Calculated properties

* MgNi3N [Pm-3m]: r2SCAN imaginary part of the interband dielectric function at 3 eV 10, imaginary part of the interband dielectric function at 5 eV 6.4
* CaYIn2 [P4/mmm]: r2SCAN imaginary part of the interband dielectric function at 0.5 eV 18, imaginary part of the interband dielectric function at 0.75 eV 23, imaginary part of the interband dielectric function at 1 eV 20, imaginary part of the interband dielectric function at 1.25 eV 23, imaginary part of the interband dielectric function at 1.5 eV 23, imaginary part of the interband dielectric function at 2 eV 26
* AgAuTe2 [P4/mmm]: r2SCAN imaginary part of the interband dielectric function at 0.5 eV 52, imaginary part of the interband dielectric function at 0.75 eV 40, imaginary part of the interband dielectric function at 1 eV 13, imaginary part of the interband dielectric function at 1.25 eV 5.6, imaginary part of the interband dielectric function at 1.5 eV 2.9, imaginary part of the interband dielectric function at 2 eV 4.1
* MgRuSi [P4/nmm]: r2SCAN imaginary part of the interband dielectric function at 0.5 eV 3.4, imaginary part of the interband dielectric function at 0.75 eV 9.1, imaginary part of the interband dielectric function at 1 eV 15, imaginary part of the interband dielectric function at 1.25 eV 17, imaginary part of the interband dielectric function at 1.5 eV 36, imaginary part of the interband dielectric function at 2 eV 18
* NdRhGe [Pnma]: r2SCAN imaginary part of the interband dielectric function at 3 eV 14, imaginary part of the interband dielectric function at 5 eV 10
* WPt2Cu [P4/mmm]: r2SCAN imaginary part of the interband dielectric function at 0.5 eV 54, imaginary part of the interband dielectric function at 0.75 eV 47, imaginary part of the interband dielectric function at 1 eV 40, imaginary part of the interband dielectric function at 1.25 eV 37, imaginary part of the interband dielectric function at 1.5 eV 40, imaginary part of the interband dielectric function at 2 eV 24
* TiMnCo2Ir2Ga2 [P-4m2]: r2SCAN imaginary part of the interband dielectric function at 3 eV 25, imaginary part of the interband dielectric function at 5 eV 11
* Ca2Au6In [P-3m1]: r2SCAN imaginary part of the interband dielectric function at 3 eV 4.9, imaginary part of the interband dielectric function at 5 eV 5.9
* La4SnBiTe2 [P2/m]: r2SCAN+rVV10 imaginary part of the interband dielectric function at 0.5 eV 0.98, imaginary part of the interband dielectric function at 0.75 eV 1.1, imaginary part of the interband dielectric function at 1 eV 3.9, imaginary part of the interband dielectric function at 1.25 eV 8.0, imaginary part of the interband dielectric function at 1.5 eV 8.6, imaginary part of the interband dielectric function at 2 eV 8.9
* Ba3LaAl8 [R3m]: r2SCAN imaginary part of the interband dielectric function at 3 eV 13, imaginary part of the interband dielectric function at 5 eV 5.2
* Ir4PtIn5 [P4/mmm]: r2SCAN imaginary part of the interband dielectric function at 0.5 eV 41, imaginary part of the interband dielectric function at 0.75 eV 22, imaginary part of the interband dielectric function at 1 eV 19, imaginary part of the interband dielectric function at 1.25 eV 17, imaginary part of the interband dielectric function at 1.5 eV 14, imaginary part of the interband dielectric function at 2 eV 12
* Y2MgCu [Cmcm]: r2SCAN imaginary part of the interband dielectric function at 3 eV 9.7, imaginary part of the interband dielectric function at 5 eV 5.4
* TiTa3Cr8 [P3m1]: r2SCAN imaginary part of the interband dielectric function at 3 eV 24, imaginary part of the interband dielectric function at 5 eV 13
* Ag3As (silver arsenide) [I4/mmm]: r2SCAN imaginary part of the interband dielectric function at 0.5 eV 45, imaginary part of the interband dielectric function at 0.75 eV 49, imaginary part of the interband dielectric function at 1 eV 32, imaginary part of the interband dielectric function at 1.25 eV 26, imaginary part of the interband dielectric function at 1.5 eV 22, imaginary part of the interband dielectric function at 2 eV 17
* Mn3Fe [Immm]: r2SCAN imaginary part of the interband dielectric function at 3 eV 18, imaginary part of the interband dielectric function at 5 eV 8.8
* Pr8B7Cl7 [P-1]: r2SCAN imaginary part of the interband dielectric function at 0.5 eV 16, imaginary part of the interband dielectric function at 0.75 eV 13, imaginary part of the interband dielectric function at 1 eV 11, imaginary part of the interband dielectric function at 1.25 eV 11, imaginary part of the interband dielectric function at 1.5 eV 10, imaginary part of the interband dielectric function at 2 eV 8.1